Relaxed structures from a DFT study of interstitial B in BN (F-43m)

They can include metastable forms, forms that only their symmetry keeps from distorting, and reference structures, such as a clean host or a free molecule. Many lattices were held, and may come from another functional. Learned potentials proposed many of the starting structures, and made any amorphous part.

A supercell with the defect (49 B and 48 N atoms, net moment 1 μB), relaxed in r2SCAN:
97
Lattice="7.2196 -3.6098 3.6098 7.2196 -1.8049 -5.4147 0 9.0245 -1.8049" pbc="T T T"
N 8.131 4.509 -6.306
N 6.318 6.315 -6.318
B 7.22 1.801 -5.411
B 9.024 3.611 -5.409
B 7.224 5.417 -5.414
B 5.413 7.222 -5.416
N 8.109 -0.898 -4.514
N 6.317 0.902 -4.512
N 9.906 0.891 -4.501
N 8.12 2.704 -4.506
N 6.323 4.514 -4.512
N 9.94 4.522 -4.524
N 4.517 6.318 -4.515
N 11.651 2.706 -4.44
B 10.813 -3.57 -3.609
B 9.018 -1.791 -3.613
B 7.211 0.004 -3.614
B 10.828 -0.003 -3.607
B 5.414 1.807 -3.609
B 9.01 1.801 -3.602
B 12.632 1.807 -3.605
B 7.227 3.626 -3.61
B 10.797 3.609 -3.577
B 5.417 5.412 -3.614
B 9.062 5.423 -3.649
B 3.615 7.219 -3.609
N 4.442 4.512 -2.78
N 8.207 4.519 -2.78
N 8.127 -2.697 -2.718
N 11.742 -2.701 -2.705
N 6.316 -0.895 -2.715
N 9.928 -0.899 -2.711
N 13.546 -0.91 -2.7
N 4.512 0.9 -2.709
N 8.11 0.904 -2.712
N 11.739 0.896 -2.707
N 2.72 2.718 -2.717
N 6.308 2.736 -2.678
N 9.922 2.699 -2.693
N 2.71 6.316 -2.707
N 6.337 6.331 -2.722
B 5.201 3.552 -1.862
B 7.43 5.537 -1.93
B 12.633 -3.61 -1.807
B 7.216 -1.79 -1.82
B 10.841 -1.801 -1.809
B 5.413 0.002 -1.807
B 9.018 0.003 -1.818
B 12.641 -0.003 -1.805
B 3.578 1.773 -1.803
B 7.22 1.803 -1.79
B 10.835 1.797 -1.807
B 1.805 3.604 -1.806
B 9.051 3.596 -1.808
B 3.579 5.431 -1.82
B 1.838 7.225 -1.764
B 0 9.01 -1.802
N 11.731 -4.511 -0.9
N 9.949 -2.695 -0.915
N 4.517 -0.9 -0.904
N 8.127 -0.892 -0.913
N 11.742 -0.905 -0.909
N 2.703 0.889 -0.895
N 6.318 0.903 -0.9
N 9.933 0.881 -0.925
N 4.433 2.636 -0.901
N 8.198 2.633 -0.896
N 0.9 2.701 -0.9
N 2.701 4.509 -0.899
N 5.627 4.511 -0.898
B 6.901 4.511 -0.904
N 9.934 4.512 -0.902
N 4.441 6.391 -0.903
B 10.835 -3.605 -0.005
B 5.417 -1.8 0.003
B 9.061 -1.766 -0.009
B 3.615 0.003 0.008
B 7.224 -0.001 -0.002
B 10.813 -0.002 -0.04
B 1.791 1.797 0.004
B 5.413 1.801 -0.002
B 9.058 1.765 -0.004
B 3.565 3.59 0.02
B 7.425 3.484 0.126
B 5.2 5.473 0.06
N 8.205 -2.637 0.896
N 2.713 -0.88 0.924
N 6.323 -0.903 0.9
N 4.52 0.902 0.908
N 8.131 0.89 0.906
N 6.334 2.693 0.917
N 8.197 4.506 0.976
B 9.051 -3.606 1.82
B 7.226 -1.805 1.789
B 5.422 0 1.808
B 7.221 1.792 1.818
N 6.307 -2.736 2.68

A supercell with the defect (49 B and 48 N atoms, net moment 1 μB), relaxed in HSE06:
97
Lattice="7.2196 -3.6098 3.6098 7.2196 -1.8049 -5.4147 0 9.0245 -1.8049" pbc="T T T"
N 8.131 4.509 -6.306
N 6.318 6.315 -6.317
B 7.221 1.801 -5.411
B 9.025 3.611 -5.409
B 7.224 5.417 -5.414
B 5.413 7.222 -5.416
N 8.109 -0.898 -4.514
N 6.317 0.902 -4.512
N 9.906 0.892 -4.502
N 8.12 2.705 -4.506
N 6.323 4.515 -4.512
N 9.94 4.522 -4.524
N 4.517 6.318 -4.515
N 11.651 2.706 -4.441
B 10.813 -3.57 -3.608
B 9.018 -1.791 -3.613
B 7.211 0.004 -3.614
B 10.828 -0.002 -3.607
B 5.414 1.807 -3.609
B 9.011 1.802 -3.602
B 12.632 1.807 -3.605
B 7.227 3.626 -3.61
B 10.797 3.61 -3.576
B 5.417 5.412 -3.614
B 9.063 5.424 -3.65
B 3.615 7.219 -3.609
N 4.442 4.512 -2.779
N 8.207 4.52 -2.78
N 8.127 -2.697 -2.718
N 11.742 -2.701 -2.705
N 6.316 -0.894 -2.716
N 9.928 -0.899 -2.711
N 13.546 -0.91 -2.7
N 4.511 0.9 -2.708
N 8.11 0.904 -2.712
N 11.739 0.896 -2.707
N 2.72 2.718 -2.717
N 6.307 2.735 -2.678
N 9.921 2.7 -2.693
N 2.71 6.316 -2.706
N 6.336 6.332 -2.723
B 5.202 3.549 -1.864
B 7.43 5.541 -1.935
B 12.634 -3.61 -1.807
B 7.217 -1.789 -1.82
B 10.841 -1.8 -1.809
B 5.413 0.002 -1.807
B 9.018 0.003 -1.818
B 12.641 -0.003 -1.805
B 3.578 1.772 -1.804
B 7.221 1.803 -1.79
B 10.834 1.797 -1.807
B 1.805 3.604 -1.805
B 9.049 3.597 -1.807
B 3.581 5.429 -1.818
B 1.839 7.224 -1.764
B 0 9.01 -1.803
N 11.731 -4.511 -0.9
N 9.949 -2.695 -0.915
N 4.517 -0.9 -0.904
N 8.127 -0.892 -0.913
N 11.742 -0.905 -0.909
N 2.702 0.888 -0.895
N 6.318 0.903 -0.9
N 9.933 0.881 -0.925
N 4.433 2.637 -0.901
N 8.197 2.633 -0.895
N 0.9 2.701 -0.9
N 2.701 4.509 -0.899
N 5.627 4.511 -0.898
B 6.901 4.511 -0.904
N 9.934 4.512 -0.902
N 4.442 6.39 -0.903
B 10.835 -3.605 -0.004
B 5.417 -1.8 0.002
B 9.061 -1.766 -0.009
B 3.615 0.003 0.007
B 7.224 -0.001 -0.002
B 10.813 -0.002 -0.04
B 1.792 1.797 0.003
B 5.413 1.801 -0.001
B 9.059 1.764 -0.003
B 3.567 3.591 0.019
B 7.425 3.48 0.13
B 5.2 5.476 0.063
N 8.205 -2.637 0.895
N 2.713 -0.88 0.924
N 6.323 -0.903 0.9
N 4.519 0.902 0.908
N 8.131 0.891 0.906
N 6.333 2.692 0.918
N 8.197 4.505 0.976
B 9.049 -3.607 1.818
B 7.226 -1.805 1.789
B 5.421 0 1.808
B 7.222 1.792 1.819
N 6.306 -2.736 2.68

A supercell with the defect (49 B and 48 N atoms, net moment 1 μB), relaxed in PBEsol:
97
Lattice="7.2196 -3.6098 3.6098 7.2196 -1.8049 -5.4147 0 9.0245 -1.8049" pbc="T T T"
N 8.13 4.509 -6.306
B 7.221 1.801 -5.411
B 9.025 3.61 -5.409
B 7.223 5.417 -5.414
B 5.413 7.222 -5.416
N 8.109 -0.898 -4.514
N 6.317 0.902 -4.512
N 9.906 0.891 -4.501
N 8.121 2.704 -4.507
N 6.323 4.514 -4.512
N 9.941 4.522 -4.525
N 4.516 6.318 -4.515
N 11.651 2.705 -4.44
B 9.062 5.425 -3.651
B 10.814 -3.569 -3.607
B 9.017 -1.79 -3.613
B 7.211 0.004 -3.614
B 10.828 -0.002 -3.607
B 5.414 1.807 -3.608
B 9.011 1.802 -3.602
B 12.631 1.807 -3.606
B 7.226 3.624 -3.611
B 10.796 3.611 -3.576
B 5.416 5.412 -3.613
B 3.614 7.219 -3.609
N 4.443 4.513 -2.78
N 8.206 4.517 -2.781
N 8.127 -2.697 -2.718
N 11.742 -2.701 -2.705
N 6.315 -0.894 -2.716
N 9.928 -0.899 -2.711
N 13.546 -0.91 -2.7
N 4.511 0.9 -2.709
N 8.109 0.904 -2.712
N 11.739 0.896 -2.707
N 2.721 2.719 -2.717
N 6.308 2.735 -2.679
N 9.921 2.699 -2.693
N 13.537 2.705 -2.708
N 2.709 6.316 -2.707
N 6.335 6.331 -2.722
B 5.206 3.549 -1.865
B 7.432 5.547 -1.942
B 12.634 -3.61 -1.806
B 7.216 -1.789 -1.821
B 10.841 -1.8 -1.81
B 5.413 0.002 -1.806
B 9.017 0.003 -1.819
B 12.641 -0.002 -1.805
B 3.577 1.772 -1.805
B 7.22 1.802 -1.791
B 10.834 1.797 -1.807
B 1.806 3.604 -1.805
B 9.046 3.597 -1.807
B 3.584 5.429 -1.818
B 1.839 7.223 -1.763
B -0.001 9.011 -1.802
N 11.73 -4.511 -0.9
N 9.948 -2.696 -0.915
N 4.516 -0.9 -0.904
N 8.127 -0.893 -0.913
N 11.742 -0.906 -0.908
N 2.701 0.888 -0.895
N 6.317 0.903 -0.9
N 9.933 0.881 -0.926
N 4.433 2.636 -0.9
N 8.196 2.632 -0.897
N 0.901 2.701 -0.9
N 2.703 4.509 -0.899
N 5.633 4.511 -0.897
B 6.916 4.511 -0.904
N 9.932 4.512 -0.902
N 4.442 6.391 -0.904
B 10.834 -3.605 -0.004
B 5.416 -1.801 0.002
B 9.061 -1.765 -0.011
B 3.614 0.003 0.007
B 7.223 0 -0.002
B 10.813 -0.003 -0.04
B 1.792 1.797 0.003
B 5.412 1.802 -0.002
B 9.059 1.763 -0.002
B 3.569 3.591 0.019
B 7.427 3.473 0.136
B 5.205 5.477 0.064
N 8.203 -2.637 0.897
N 2.713 -0.879 0.924
N 6.322 -0.903 0.9
N 4.519 0.902 0.908
N 8.13 0.891 0.906
N 6.332 2.692 0.918
N 8.195 4.507 0.977
B 9.046 -3.607 1.819
B 7.225 -1.804 1.79
B 5.421 0 1.808
B 7.221 1.791 1.819
N 6.307 -2.735 2.681

A supercell with the defect (49 B and 48 N atoms, net moment 1 μB), relaxed in RPBE:
97
Lattice="7.2196 -3.6098 3.6098 7.2196 -1.8049 -5.4147 0 9.0245 -1.8049" pbc="T T T"
N 8.13 4.509 -6.306
B 7.221 1.801 -5.411
B 9.025 3.61 -5.409
B 7.223 5.417 -5.414
B 5.413 7.222 -5.416
N 8.109 -0.898 -4.514
N 6.317 0.902 -4.512
N 9.906 0.891 -4.501
N 8.12 2.704 -4.507
N 6.322 4.514 -4.512
N 9.941 4.522 -4.524
N 4.516 6.318 -4.515
N 11.652 2.705 -4.44
B 9.062 5.425 -3.651
B 10.814 -3.569 -3.607
B 9.017 -1.791 -3.613
B 7.211 0.004 -3.614
B 10.828 -0.002 -3.607
B 5.414 1.807 -3.608
B 9.011 1.802 -3.602
B 12.631 1.807 -3.606
B 7.226 3.624 -3.611
B 10.796 3.611 -3.576
B 5.416 5.412 -3.614
B 3.614 7.219 -3.609
N 4.443 4.513 -2.78
N 8.205 4.517 -2.782
N 8.126 -2.697 -2.718
N 11.742 -2.701 -2.704
N 6.315 -0.894 -2.715
N 9.928 -0.899 -2.711
N 13.546 -0.91 -2.7
N 4.511 0.9 -2.709
N 8.109 0.904 -2.712
N 11.739 0.896 -2.707
N 2.721 2.719 -2.717
N 6.308 2.735 -2.679
N 9.921 2.699 -2.693
N 13.537 2.705 -2.708
N 2.709 6.316 -2.707
N 6.334 6.331 -2.722
B 5.206 3.549 -1.865
B 7.431 5.544 -1.939
B 12.634 -3.61 -1.806
B 7.216 -1.789 -1.82
B 10.841 -1.8 -1.809
B 5.413 0.002 -1.807
B 9.017 0.003 -1.819
B 12.641 -0.003 -1.805
B 3.577 1.772 -1.805
B 7.219 1.802 -1.791
B 10.834 1.797 -1.807
B 1.805 3.604 -1.805
B 9.046 3.597 -1.807
B 3.583 5.429 -1.818
B 1.838 7.223 -1.763
B -0.001 9.011 -1.802
N 11.73 -4.511 -0.9
N 9.948 -2.696 -0.915
N 4.516 -0.9 -0.904
N 8.126 -0.892 -0.913
N 11.742 -0.906 -0.909
N 2.701 0.888 -0.894
N 6.317 0.903 -0.9
N 9.933 0.881 -0.926
N 4.434 2.636 -0.9
N 8.196 2.631 -0.897
N 0.901 2.701 -0.9
N 2.703 4.509 -0.899
N 5.634 4.511 -0.897
B 6.917 4.511 -0.904
N 9.932 4.512 -0.902
N 4.443 6.391 -0.904
B 10.834 -3.605 -0.004
B 5.416 -1.801 0.002
B 9.061 -1.765 -0.01
B 3.614 0.003 0.007
B 7.223 -0.001 -0.002
B 10.813 -0.003 -0.04
B 1.792 1.797 0.003
B 5.412 1.802 -0.002
B 9.058 1.763 -0.002
B 3.569 3.591 0.019
B 7.426 3.476 0.133
B 5.205 5.476 0.064
N 8.203 -2.636 0.897
N 2.713 -0.879 0.924
N 6.322 -0.903 0.9
N 4.519 0.902 0.909
N 8.13 0.891 0.906
N 6.332 2.693 0.917
N 8.195 4.508 0.977
B 9.047 -3.607 1.818
B 7.225 -1.804 1.79
B 5.421 0 1.808
B 7.221 1.792 1.818
N 6.307 -2.735 2.681
